First-principles data

| crystal | space group | system | theory | remark | result |
|---|---|---|---|---|---|
| A15 niobium-tin | - | substitutional vanadium on the Sn site, 1 in 8 | r2SCAN+SOC | - | electronic DOS in a window of about ±0.4 eV centered on the Fermi energy 1.009 states/eV per atom |
| Sc4C2SSe | Amm2 | - | r²SCAN | - | electronic DOS in a window of about ±0.4 eV centered on the Fermi energy 0.071 states/eV per atom |
| ordered Sc₄Pt₂CuZn₀.₅Cd₀.₅ | P2/m | - | r²SCAN | - | electronic DOS in a window of about ±0.4 eV centered on the Fermi energy 0.582 states/eV per atom; E_mix (ref. Sc₄Pt₂CuZn and Sc₄Pt₂CuCd, both R3̄m) 1.253 meV atom⁻¹ |
| Hf5TiN6 | R32 | neutral Hf vacancy (site 2 of 2), 48-atom cell | rev-vdW-DF2 | - | electronic DOS in a window of about ±0.4 eV centered on the Fermi energy 0.283 states/eV per atom |
| MoSnO₄ | I4₁md | substitutional Ta on the Mo site, 1 in 4 | r2SCAN+D3(BJ) | not the ground state; doubtful: the average over energy may be far from the value at the Fermi level itself, and can even change the other way | electronic DOS in a window of about ±0.4 eV centered on the Fermi energy 0.128 states/eV per atom |
| Sn₃TaS₈ | P2/m | neutral vacant S site (site 4 of 4), 24-atom cell | rVV10 | - | electronic DOS in a window of about ±0.4 eV centered on the Fermi energy 0.300 states/eV per atom |
| RhZr₄Ge | I422 | substitutional Hf on the Zr site, 1 in 16 | BEEF-vdW | - | electronic DOS in a window of about ±0.4 eV centered on the Fermi energy 1.010 states/eV per atom |
| Mg7In2Ga2 | C2/m | Pb substituting for In, 1 in 6 | r²SCAN | - | electronic DOS in a window of about ±0.4 eV centered on the Fermi energy 0.340 states/eV per atom |
| PtMo₂Ti₃ | P4/mmm | - | HSE | - | electronic DOS in a window of about ±0.4 eV centered on the Fermi energy 0.786 states/eV per atom |
| V₃HfO₈ | Pmmm | substitutional Bi on the vanadium site (site 1 of 3), 1 in 9 | r²SCAN | - | electronic DOS in a window of about ±0.4 eV centered on the Fermi energy 0.279 states/eV per atom; degree of spin polarisation around E_F 97.15 %; total spin magnetic moment of the cell 7 μB; maximum site-projected spin moment 1.071 μB |
| Ga₂AuPtLa | Cmme | - | r²SCAN | - | electronic DOS in a window of about ±0.4 eV centered on the Fermi energy 0.553 states/eV per atom |
| CaLa4Ag5 | P4/mmm | - | r2SCAN+SOC | - | electronic DOS in a window of about ±0.4 eV centered on the Fermi energy 0.868 states/eV per atom |